Calculated properties

1. outdiffusion of oxygen at the Al3Ti(110) surface with Al termination, initial state: most stable site 2.15–5 Å deep, final state: most stable subsurface site down to 2.15 Å, moving atom: the most weakly adsorbed of 7 O per cell (10.0 nm⁻²), others remain adsorbed: BEEF-vdW on rescaled rev-vdW-DF2 geometries (remark: not checked against measurements; the layer reconstructs the surface, and other reconstructions may be lower; not the effective barrier, as the route passes a lower minimum that would trap the atom) energy of the saddle point relative to the starting site (without zero-point energy) 0.13 eV
2. outward hopping of Si atoms at the RuAl(110) surface with Al/Ru termination, 1.3 Si per nm², outward diffusion, most stable site at 2.15–4.3 Å depth to most stable site on the surface: r²SCAN+rVV10 on rescaled rev-vdW-DF2 geometries (remark: not checked against measurements; the slab may have a lower magnetic state; metastable, as a structure with a displaced host atom lies over 1 eV lower; the saddle leads to a state with a displaced host atom; not the effective barrier, as the route passes a lower minimum that would trap the atom) energy of the saddle point relative to the starting site (without zero-point energy) 0.16 eV
3. outdiffusion of oxygen at the CoSi2(111) surface with Si termination, initial state: most stable site 2.58–5.16 Å deep, final state: most stable subsurface site down to 2.58 Å, moving atom: the most weakly adsorbed of 5 O per cell (10.1 nm⁻²), others remain adsorbed: RPBE on rescaled rev-vdW-DF2 geometries (remark: not checked against measurements; the thin clean slab is slightly more stable with its upper planes slid; the layer reconstructs the surface, and other reconstructions may be lower; metastable, as a structure with a displaced host atom lies lower; the saddle leads to a state with a displaced host atom; not the effective barrier, as the route passes a lower minimum that would trap the atom) energy of the saddle point relative to the starting site (without zero-point energy) 0.43 eV
4. outward hopping of S atoms at the CoAl(110) surface with Al/Co termination, 1.5 S per nm², outward diffusion, most stable site at 2.15–4.3 Å depth to most stable site on the surface: rev-vdW-DF2 (remark: not checked against measurements; magnetic, but relaxed without spin; metastable, as a structure with a displaced host atom lies lower; the saddle leads to a state with a displaced host atom; not the effective barrier, as the route passes a lower minimum that would trap the atom) energy of the saddle point relative to the starting site (without zero-point energy) 1.37 eV
5. outward diffusion of B at the Si-terminated C49-TiSi2(021) surface, axes a < c < b, 1.2 B atoms/nm², from its most stable site up to 2.37 Å deep to that on the surface: rev-vdW-DF2 (remark: not checked against measurements; the real surface would probably be partly covered by its own adatoms; metastable, as a structure with a displaced host atom lies lower; the saddle leads to a state with a displaced host atom; not the effective barrier, as the route passes a lower minimum that would trap the atom) energy of the saddle point relative to the starting site (without zero-point energy) 0.26 eV
6. outdiffusion of nitrogen at the NbSi2(10-12) surface with Si termination, initial state: most stable site 2.15–4.3 Å deep, final state: most stable subsurface site down to 2.15 Å, moving atom: the most weakly adsorbed of 10 N per cell (9.8 nm⁻²), others remain adsorbed: RPBE on rescaled rev-vdW-DF2 geometries (remark: not checked against measurements; the layer reconstructs the surface, and other reconstructions may be lower; a lower minimum on the inner side makes the barrier from there higher; not the effective barrier, as the route passes a lower minimum that would trap the atom) energy of the saddle point relative to the starting site (without zero-point energy) 0.60 eV
7. outward diffusion of F at the N-terminated ε-TaN(10-11) surface, 1.2 F atoms/nm², from its most stable site up to 2.15 Å deep to that on the surface: r²SCAN+rVV10 on rescaled rev-vdW-DF2 geometries (remark: not checked against measurements; metastable, as a structure with a displaced host atom lies lower; the saddle leads to a state with a displaced host atom; not the effective barrier, as the route passes a lower minimum that would trap the atom) energy of the saddle point relative to the starting site (without zero-point energy) 0.90 eV
8. outward diffusion of N at the Sc-terminated ScSi(010) surface, axes c < a < b, the most weakly bound atom of an adsorbed layer of 5.2 N atoms/nm² (3 per cell), with the others left on the surface, from its most stable site up to 2.15 Å deep to that on the surface: rev-vdW-DF2 (remark: not checked against measurements; a lower route may have been missed; not the effective barrier, as the route passes a lower minimum that would trap the atom) energy of the saddle point relative to the starting site (without zero-point energy) 0.07 eV
9. outward hopping of N atoms at the NiAl(110) surface with Al/Ni termination, nitrogen overlayer of 10.0 atoms/nm² (7 per cell), most loosely bound atom migrating from its most stable interstitial site in the top 2.15 Å to its most stable adsorption site, others left adsorbed: r²SCAN+rVV10 on rescaled rev-vdW-DF2 geometries (remark: not checked against measurements; the layer reconstructs the surface, and other reconstructions may be lower; not the effective barrier, as the route passes a lower minimum that would trap the atom) energy of the saddle point relative to the starting site (without zero-point energy) 1.00 eV
10. outward diffusion of F at the Si-terminated TaSi2(10-12) surface, the most weakly bound atom of an adsorbed layer of 4.9 F atoms/nm² (5 per cell), with the others left on the surface, from its most stable site 2.15 to 4.3 Å deep to that up to 2.15 Å deep: r²SCAN+rVV10 on rescaled rev-vdW-DF2 geometries (remark: not checked against measurements; a host atom moved far off its site; a lower route may have been missed; the saddle leads to a state with a displaced host atom; not the effective barrier, as the route passes a lower minimum that would trap the atom) energy of the saddle point relative to the starting site (without zero-point energy) 0.88 eV
11. inward migration of atomic fluorine at the (100) surface of molybdenum, 10.1 fluorine adatoms per square nanometer (8 per cell), all left on the surface but the most weakly bound, which moves from its best buried site no deeper than 2.15 Å to its best site 2.15 to 4.3 Å deep: rev-vdW-DF2 (remark: not checked against measurements; not the effective barrier, as the route passes a lower minimum that would trap the atom) energy of the saddle point relative to the starting site (without zero-point energy) 1.25 eV
12. outward diffusion of O at the Si-terminated IrSi(011) surface, axes b < a < c, the most weakly bound atom of an adsorbed layer of 5.1 O atoms/nm² (4 per cell), with the others left on the surface, from its most stable site up to 2.15 Å deep to that on the surface: RPBE on rescaled rev-vdW-DF2 geometries (remark: not checked against measurements; the layer reconstructs the surface, and other reconstructions may be lower; a whole plane shifted sideways, so it may depend on the slab's size; metastable, as a structure with another adatom moved lies lower; the saddle leads to a state with another adatom moved; not the effective barrier, as the route passes a lower minimum that would trap the atom) energy of the saddle point relative to the starting site (without zero-point energy) 0.15 eV